DFT results

| Compound | Space group | System | Method | Remark | Result |
|---|---|---|---|---|---|
| amorphous In-Zn oxide (In:Zn = 1:2) | - | Zn atom (bonded to 5 O; 2.75 Å from the defect) at interstitial H (charge -1; as H on metal; nearest metals Zn at 1.7 Å, Zn at 1.7 Å, Zn at 1.8 Å, Zn at 2.8 Å and In at 3.2 Å) | HSE06 on r2SCAN geometries | such values missed their lab check; a learned potential made the glass; it may ionize in a larger cell; usually not the lowest form at this charge | nuclear quadrupole coupling constant C_Q of ⁶⁷Zn -15.1 MHz |
| wurtzite GaN with Sc on 25% of the cation sites | - | (0001) film at -1% biaxial strain, one quasi-random Ga36Sc12N48 cell | DFT-LDA | not checked against measurements | longitudinal acoustic velocity along c (open circuit) 7.44 km s⁻¹ |
| polar orthorhombic (Pca21) ZrO<sub>2</sub> | - | (111) film at 0% biaxial strain, lowest unconstrained path found for polarization reversal in 32 formula units | DFT (PBEsol) | not checked against measurements | activation barrier for ferroelectric switching 41.7 meV per formula unit |
| near-interface oxygen vacancy in a-Al<sub>2</sub>O<sub>3</sub>/a-InGa<sub>3</sub>Zn<sub>2</sub>O<sub>8</sub> | - | 0.7 Å into the amorphous Al2O3 from interface 1, at a site bonded to 3 Al | DFT (r2SCAN) | one site in one model; shallow levels aren't counted; a lower structure may be missing | most stable charge state over the full E<sub>F</sub> range of the a-InGa<sub>3</sub>Zn<sub>2</sub>O<sub>8</sub> bandgap 2 e |
| clean Cu(111) surface | - | C atom (bonded to 3 H and C) of intact adsorbed acetic acid, coverage 1.14 per nm² | RPBE ΔSCF on r2SCAN+rVV10 geometries | the hole is probably overscreened in this small cell; a charge-transfer final state, so the main line may lie higher | Fermi-referenced C 1s XPS binding energy calibrated to a single measured peak 286.19 eV |
| 4H-CSi | - | In-for-C substitution (In<sub>C</sub>), 4H polytype, hexagonal (h) C site, charge +2, 3 unpaired electrons | DFT (r2SCAN) | - | interatomic separation r(In-Si) for the 4 Si atoms closest to In 2.35 Å; stretching force constant between indium and each of its 4 nearest silicon atoms 12.5 eV/Å² |
| amorphous oxide with a metal composition of In:Ga:Zn = 2:3:1 | - | O atom (bonded to 2 In and 1 Ga; 3.82 Å from the defect) at interstitial H (charge -1; as a hydroxyl; nearest metals Ga at 2.4 Å, In at 2.6 Å, Ga at 2.6 Å, In at 3.0 Å and Zn at 3.1 Å) | HSE06 on r2SCAN geometries | such values missed their lab check; a learned potential made the glass; metals trap two of the electrons, and in HSE06 such forms are almost never as stable as charge +1 | electric quadrupole coupling constant C_Q of the O-17 nucleus 4.99 MHz |
| EI fragmentation of gaseous Ge(CF<sub>3</sub>) to Ge⁺ (Ge(CF<sub>3</sub>) + e⁻ → Ge⁺ + CF<sub>3</sub> + 2e⁻) | - | - | B2GP-PLYP-D3(BJ)//ωB97X-D3(BJ) | not checked against measurements | reaction threshold energy from thermochemistry at 0 K 10.25 eV |
| Ru(0001) with a quarter monolayer of atomic oxygen adsorbed at hcp hollows in a (2×2) arrangement | - | surface Ru atom (bonded to H and 9 Ru; 1.2 Å below the adsorbate-free surface's top heavy atom; one of 2 alike) beside reacted SiH3(NMe2) (split into C2H7NSi (on Ru) and 2 × H (on Ru)), coverage 0.99 per nm² | r2SCAN on r2SCAN+rVV10 geometries | other products may be lower | Bader charge on Ru in the ground state 0.04 e; final-state partial charge on Ru from Bader analysis, including the charge of the core hole -0.26 e |
| SrAg2Si2 | I4/mmm | (001) top surface, current along [100], single crystal with fully diffuse surfaces | r2SCAN + a Boltzmann size-effect model | not checked against measurements; its bulk resistivity comes from a calculation that missed its lab check | square-wire resistivity at 295 K and 5 nm linewidth 48.0 μΩ cm; square-wire resistivity at 295 K and 10 nm linewidth 29.6 μΩ cm; square-wire resistivity at 295 K and 20 nm linewidth 20.3 μΩ cm |
| amorphous HfO2 with 6.7 OH per nm² | - | reaction C3H9OSi* + H* → C3H10OSi at a full inhibitor layer of (dimethylamino)trimethylsilane (bound by SiMe3(NMe2) + H* → SiC3H9* + C2H7N; 2.5 per nm²), 1.19 nm² cell | transition-state theory on rev-vdW-DF2//r2SCAN+rVV10 | r2SCAN+rVV10 missed its lab check on layers' densities and losses; one patch of a glass that a learned potential made | log₁₀ of the net reaction rate per surface site (s⁻¹) at 150 °C, side reactions ignored -4.7; log₁₀ of the net reaction rate per surface site (s⁻¹) at 250 °C, side reactions ignored -0.3; log₁₀ of the net reaction rate per surface site (s⁻¹) at 350 °C, side reactions ignored 2.6; log₁₀ of the net reaction rate per surface site (s⁻¹) at 450 °C, side reactions ignored 4.7 |
| monoclinic HfO<sub>2</sub>, space group P21/c, doped with aluminum (12.5% of cation sites) and containing 3.12% compensating oxygen vacancies | - | clamped to the polar phase's (001) plane at 0% biaxial strain, in its own lowest orientation, one quasi-random Hf28Al4O62 cell | DFT-LDA | not checked against measurements | mean static relative permittivity at constant strain 17.3; out-of-plane static permittivity at fixed strain, long axis along the film normal and twofold axis in plane 14.4; mean optical dielectric constant 4.83; smallest principal component of the clamped static dielectric tensor 14.3; intermediate principal value of the clamped static dielectric tensor 18.1; greatest principal value of the static relative permittivity tensor at zero strain change 19.5 |
| a single Ru adatom on W(110), with half a layer of O in threefold hollows (2×1) | - | - | r2SCAN+rVV10 | this method missed its lab check on metal adatoms; one such structure, met by chance | ΔE<sub>ads</sub> relative to the free atom, after incorporation into or rearrangement of the surface -5.441 eV |
| CHC adlayer on the Si-terminated Mo<sub>3</sub>Si (110) facet | - | 1.35 nm² cell | optB88-vdW//rev-vdW-DF2 | not checked against measurements; the surface itself rearranges; at best metastable in rev-vdW-DF2; a forced packing, past saturation | E<sub>form</sub> per adsorbate (mean, 12.6 nm⁻², reference states CH<sub>4</sub>(g), H<sub>2</sub>(g)) 3.59 eV; E<sub>form</sub> per adsorbate (mean, 13.3 nm⁻², reference states CH<sub>4</sub>(g), H<sub>2</sub>(g)) 4.06 eV |
| 2H-MoSe<sub>2</sub> | - | F-for-Se substitution (F<sub>Se</sub>), in the growth that favours it most, with chemical potentials relative to the elements of -3.49 eV for F and -1.13 eV for Se | r2SCAN+rVV10 with HSE06 band edges | not checked against measurements | formation energy (charge +1, Fermi level at VBM) 0.81 eV; formation energy (charge 0, Fermi level at VBM) 1.60 eV; formation energy (charge -1, Fermi level at VBM) 2.99 eV; formation energy for E<sub>F</sub> in the middle of the band gap 1.51 eV |
| NZr | Fm-3m | randomly distributed O_N substitutional defects, 5.8 per 100 lattice sites, or 12% of the N sites | LDA on PBEsol geometries | - | Fermi-level DOS per atom 0.31 states/(eV atom) |